At the PBEsol+DMFT level, C15 ZrMn2 in Fd-3m shows a largest local d moment surviving at long times in the paramagnet of 0.867 Bohr magnetons, a largest unscreened (instantaneous) d-shell local moment of 2.210 Bohr magnetons and a quasiparticle mass renormalisation of 1.912.
According to PBEsol+DMFT, MnCoIn in I4mm has a largest local d moment surviving at long times in the paramagnet of 3.377 Bohr magnetons and a largest unscreened (instantaneous) d-shell local moment of 3.555 Bohr magnetons.
At the PBEsol+DMFT level, VCo6Ge in P4/mmm (-1.5% biaxial strain in the (001) plane) shows a largest local d moment surviving at long times in the paramagnet of 0.717 Bohr magnetons, a largest unscreened (instantaneous) d-shell local moment of 1.845 Bohr magnetons and a quasiparticle mass renormalisation of 1.716.
At the PBEsol+DMFT level, Rh2Al3 in P-3m1 shows a largest local d moment surviving at long times in the paramagnet of 0.053 Bohr magnetons, a largest unscreened (instantaneous) d-shell local moment of 1.095 Bohr magnetons and a quasiparticle mass renormalisation of 1.044.
At the PBEsol+DMFT level, CoPt3Al12 in P4/mmm shows a largest local d moment surviving at long times in the paramagnet of 0.175 Bohr magnetons, a largest unscreened (instantaneous) d-shell local moment of 1.376 Bohr magnetons and a quasiparticle mass renormalisation of 1.070.
According to PBEsol+DMFT, SrPbHfNbO6 in P4/nmm has a largest local d moment surviving at long times in the paramagnet of 0.386 Bohr magnetons, a largest unscreened (instantaneous) d-shell local moment of 1.480 Bohr magnetons and a quasiparticle mass renormalisation of 1.359.
At the PBEsol+DMFT level, MnFeHfSn2 in I-4m2 shows a largest local d moment surviving at long times in the paramagnet of 3.229 Bohr magnetons and a largest unscreened (instantaneous) d-shell local moment of 3.429 Bohr magnetons.
At the PBEsol+DMFT level, Cs2MnF2Br4 in I4/mmm shows a largest local d moment surviving at long times in the paramagnet of 3.234 Bohr magnetons and a largest unscreened (instantaneous) d-shell local moment of 3.421 Bohr magnetons.
According to PBEsol+DMFT, TaFeCo4 in F-43m has a largest local d moment surviving at long times in the paramagnet of 2.319 Bohr magnetons and a largest unscreened (instantaneous) d-shell local moment of 2.617 Bohr magnetons.
According to PBEsol+DMFT, VMnGaC in P-6m2 has a largest local d moment surviving at long times in the paramagnet of 0.891 Bohr magnetons, a largest unscreened (instantaneous) d-shell local moment of 2.113 Bohr magnetons and a quasiparticle mass renormalisation of 1.852.
According to PBEsol+DMFT, MoTiTe4 in P2/m has a largest local d moment surviving at long times in the paramagnet of 0.567 Bohr magnetons, a largest unscreened (instantaneous) d-shell local moment of 1.927 Bohr magnetons and a quasiparticle mass renormalisation of 1.342.
According to PBEsol+DMFT, SrVMnP2 in I-4m2 has a largest local d moment surviving at long times in the paramagnet of 1.814 Bohr magnetons and a largest unscreened (instantaneous) d-shell local moment of 2.552 Bohr magnetons.